{"compound": "InP", "system": "P monovacancy, charge 0, spin 1/2, about D2d symmetry, nucleus: P with 4 In at 2.56 to 2.65 Å, 2.65 Å from the atom with the most spin, mean of 4 alike", "method": "HSE06 hybrid DFT", "remark": "this charge is never the stable one; a mean over unlike nuclei or directions; the isotropic part lacks core polarization", "isotropic ³¹P hyperfine coupling constant [MHz]": -12.0, "anisotropic part of the ³¹P hyperfine tensor, (A∥ − a_iso)/2 [MHz]": -1.96}
{"compound": "zinc-blende GaP", "space_group": "F-43m", "system": "vacancy of P, charge -2, spin 1/2, about C2 symmetry, nucleus: P with 4 Ga at 2.34 to 2.39 Å, 4.49 Å from the atom with the most spin, mean of 2 alike", "method": "HSE06 hybrid DFT", "remark": "this charge is never the stable one; the isotropic part lacks core polarization", "isotropic ³¹P hyperfine coupling constant [MHz]": 66.8, "anisotropic part of the ³¹P hyperfine tensor, (A∥ − a_iso)/2 [MHz]": 7.77}